DFT results

Mo(110) with half a monolayer of O adsorbed at three-fold hollows in a (2×1) pattern, adsorbed product of the step SiH3(NiPr2) → SiH3* + NiPr2*, surface coverage 0.89 nm⁻² by r2SCAN on r2SCAN+rVV10 geometries (remark: the product may have lower forms) → work function after adsorption 4.14 eV
bare Al(111), intact adsorbed CoCp(CO)2, coverage 0.91 per nm² by r2SCAN on r2SCAN+rVV10 geometries (remark: partly dissociated, with a bond stretched by over 18%) → work function after adsorption 4.25 eV
Ru(0001) with one hcp-bound O atom per four top-layer Ru atoms (2×2 periodicity), intact adsorbed BuPO3H2, surface coverage 0.57 nm⁻² by r2SCAN on r2SCAN+rVV10 geometries → work function after adsorption 4.74 eV
adsorbate-free Ir(111), adsorbed product of the step WCl5 → WCl4* + Cl*, surface coverage 0.98 nm⁻² by r2SCAN on r2SCAN+rVV10 geometries (remark: the product may have lower forms) → work function after adsorption 5.34 eV
NH-terminated TiN(111) (1 ML of NH on the sites of the next N layer), adsorbed product of the step N-H* + WF6 → N-WF5* + HF, surface coverage 1.08 nm⁻² by r2SCAN on r2SCAN+rVV10 geometries (remark: an idealized termination; the product may have lower forms) → work function after adsorption 5.04 eV
adsorbate-free Cu(111), adsorbed product of the step Me* → CH2* + H* (earlier: Me is adsorbed alone), surface coverage 1.14 nm⁻² by r2SCAN on r2SCAN+rVV10 geometries (remark: the product may have lower forms) → work function after adsorption 4.67 eV
adsorbate-free Pd(111), intact adsorbed Mo(CO)6, surface coverage 0.95 nm⁻² by r2SCAN on r2SCAN+rVV10 geometries (remark: at best metastable, as a reacted form is lower) → work function after adsorption 5.54 eV
adsorbate-free Ta(110), reacted HBr (split into Br (on Ta) and H (on Ta)), surface coverage 0.81 nm⁻² by r2SCAN on r2SCAN+rVV10 geometries (remark: other products may be lower) → work function after adsorption 4.68 eV
bare Pt(111), adsorbed product of the step W(CO)6 → W(CO)5* + CO*, coverage 0.94 per nm² by r2SCAN on r2SCAN+rVV10 geometries (remark: the program warned about the relaxation's electronic state; the product may have lower forms) → work function after adsorption 5.92 eV
uncovered (111) face of CoSi2 with a terminal silicon–cobalt–silicon trilayer, intact adsorbed MoF6, surface coverage 0.91 nm⁻² by r2SCAN on r2SCAN+rVV10 geometries (remark: partly dissociated, with a bond stretched by over 18%; at best metastable, as a reacted form is lower) → work function after adsorption 5.84 eV